tetragonal ZrO2 (P42/nmc) with cation sites 12.5% occupied by Nb and 3.12% vacant as charge compensation, fully relaxed Zr27Nb4O64 supercell, one special quasi-random structure / r²SCAN (remark: the same calculation in r2SCAN+rVV10 missed its lab check; the tetragonal cell is distorted, and is tetragonal only on average) / average clamped static dielectric constant 49.4 / ε_min^S (static, smallest principal value) 20.7 / intermediate principal clamped static permittivity ε^S 61.5 / highest principal component of the static clamped-strain permittivity 65.9
Rh(C2H4)2Cp adsorbed on Rh(111) precovered with 10.2 O per nm², 1.57 nm² cell / rev-vdW-DF2 / q_Bader(ads) 0.88 e / adsorption-induced work function change -2.07 eV / upper end of the adsorbate's harmonic vibrational spectrum 3159 cm⁻¹
Co(CO)3(NO)* dissociation to Co(CO)3* and NO* on the Si-terminated CoSi2(111) surface at a precoverage of 2.7 O nm⁻², 1.12 nm² of surface per periodic cell / RPBE//rev-vdW-DF2 (remark: the surface itself rearranges; DFT didn't follow the whole path) / reverse reaction barrier with respect to separately adsorbed products 2.32 eV / TS energy vs. gas-phase reactant 1.31 eV
Al3Sc (Pm-3m), Nb on Sc's site / r²SCAN / Bader charge on Nb -0.15 e / local magnetic moment on Nb 0.0 μB / defect relaxation volume -7.0 Å^3 / closest Nb-Al contact 2.87 Å
InAu2Zr2 (P4/mbm), cell and coordinates from the r²SCAN meta-GGA / PBEsol + Boltzmann transport with a constant mean free path (remark: the same calculation in r2SCAN missed its lab check; a component's sign depends on the scattering that is assumed; so anisotropic that a polycrystal's value can lie far from the mean) / weak-field ordinary Hall coefficient at 295 K with the magnetic field along the a axis 2.46 ×10⁻¹⁰ m³/C / ordinary weak-field Hall coefficient at 295 K with the field along the c axis (negative for electron-like carriers) -4.97 ×10⁻¹⁰ m³/C / direction-averaged ordinary low-field Hall coefficient R_H at 295 K (negative for electrons) -0.022 ×10⁻¹⁰ m³/C
aqueous-phase Si-N cleavage by HF + AcOH in Si(NH2)2(OH)-NHSiH3 (SiN cluster model), 1 M pre-complexed etchant, +3 explicit H2O, associative route / PBE0-D3(BJ)/SMD//B3LYP-D4 (remark: this method missed its lab check; the change with temperature is unreliable; probably overstates the barrier, as another protonated group would leave first; a lower path may exist; ωB97M-V's Si-N barriers are far below those from measured etch rates) / log10 k (Eyring, per bond, k in s⁻¹, 80 °C, 1 M preassociated etchant) 3.6
interstitial H in amorphous In-Ga-Zn oxide (In:Ga:Zn = 1:1:2), mean over samples / HISS + transition-state theory with r2SCAN prefactors (remark: a learned potential made the glass; the activation energy is too high, to judge by measurements) / base-10 logarithm of the defect diffusivity in cm²/s at 100 °C, Fermi energy at the conduction band edge, with trapping at charge -1 -19.0 / base-10 logarithm of the defect diffusivity in cm²/s at 200 °C, Fermi energy at the conduction band edge, with trapping at charge -1 -15.3 / base-10 logarithm of the defect diffusivity in cm²/s at 300 °C, Fermi energy at the conduction band edge, with trapping at charge -1 -12.9 / base-10 logarithm of the defect diffusivity in cm²/s at 400 °C, Fermi energy at the conduction band edge, with trapping at charge -1 -11.2
Pca21-phase HfO2 doped with 12.5% Gd and 6.25% Ti (cation-site basis) and containing 3.12% compensating O vacancies (O-site basis), no applied stress, one quasirandom Hf26Gd4Ti2O62 supercell, single-domain homogeneous reversal, Pbcm-mediated, O crossing from one side of the cation planes to the other / r2SCAN+rVV10 (remark: the polar phase is strongly distorted; 4f levels left out) / transition-state cell volume normalized per cation site 33.61 Å^3 / theoretical electronic band gap (at the transition state) 3.35 eV
AlH3F(a) → AlH3(a) + F(a) on IrAl(110)-Al/Ir / harmonic transition-state theory on optB88-vdW//rev-vdW-DF2 (remark: the same calculation in rev-vdW-DF2 missed its lab check on barriers) / decadic logarithm of the forward rate coefficient in s⁻¹ at 200 °C -0.8 / decadic logarithm of the forward rate coefficient in s⁻¹ at 300 °C 1.7 / decadic logarithm of the forward rate coefficient in s⁻¹ at 400 °C 3.4
NiSi (Pnma), Si on Ni's site / PBEsol + dilute-defect thermodynamics (remark: not checked against measurements) / effective defect formation energy in the stoichiometric compound at low temperature 2.46 eV
aqueous cleavage of the Ga-O bond of Ga(OH)2(H2O)-OZn(OH)(H2O)2 (a cluster model of an oxide of In, Ga, Zn or Sn, such as IGZO or ITO) by H2O2 (keeping its O-O bond), with 3 extra explicit water molecules and 1 M etchant, route where the new group first attaches to the metal / PBE0-D3(BJ)/SMD//B3LYP-D4 (remark: this method missed its lab check; the metal has fewer neighbors than in many solids, so may react far more easily than its film; the metal may hold too few waters; ωB97M-V's barriers on metals are below measured ones; forms with a further bridge, which can be much lower, were left out) / ΔG‡ at 25 °C (maximum rise in G from the reactants or any prior minimum) 55.0 kJ mol⁻¹ / log10 of the per-bond transition state theory rate in s⁻¹ at 25 °C in 1 M etchant 3.2
wurtzite AlN with Sc on 8.33% of the cation sites, (0001) film at -3% biaxial strain, one quasi-random Al44Sc4N48 cell, uniform polarization reversal through the layered hexagonal structure / LDA (remark: not checked against measurements) / polarization reversal barrier 616.5 meV per formula unit / ΔE between final and initial polarization states, E_final − E_initial, with dopants kept on their original sites 0.0 meV per formula unit
V-substituted 2H-MoSe2 (P63/mmc, 12.5% of the Mo sublattice, 2.0×10²¹ dopants/cm³), bulk layered material, ordered neutral dopants, lattice constants fixed at pristine r2SCAN+rVV10 values, SOC neglected / r2SCAN on r2SCAN+rVV10 geometries (remark: the same calculation in HSE06 missed its lab check) / theoretical shift in band-gap energy when the undoped host is given as many holes, balanced by a uniform negative background charge 0.016 eV
monoclinic HfO2 (P21/c), N on O's site, on the O site with 3 Hf neighbours at a mean 2.08 Å, net spin 0 μB at charge +3 and 1 μB at charge +2, in a metastable form at charge +3 / HSE06 (remark: one charge is never the lowest (negative U); a lower electronic state was found; from an extrapolated curve; such barriers missed their lab check, and real ones can be far lower) / classical electron capture barrier at charge +3 from the configuration coordinate diagram 2.32 eV
gas-phase reaction HN(CH3)2 → CH3NHCH2 + H / ωB97M(2)//PBE0-D3(BJ) (remark: not checked against measurements) / ΔH_r(T = 298 K) 385.6 kJ mol⁻¹
amorphous organosilicate dielectric (SiCOH) averaging 0.67 methyl groups per silicon atom (simulated as Si27C18O45H54), one HCl molecule, at the bottleneck in one periodic cell, closest contact 1.97 Å between H of the gas and H of the glass, opening centred 2.34 Å from the nearest atom of the undisturbed structure / transition-state theory on r2SCAN+rVV10 (remark: not checked against measurements; the glass is a bond-switching model; one of the path's saddles is unconfirmed, so the barrier may be too low; a lower path may be missing; the top is approximate, as no saddle converged; uncertain by an order of magnitude or more; a real film may be far more permeable) / cell-specific log10 permeability (mol/(m s Pa), dilute gas, T = 200 °C) -13.6 / cell-specific log10 permeability (mol/(m s Pa), dilute gas, T = 400 °C) -13.6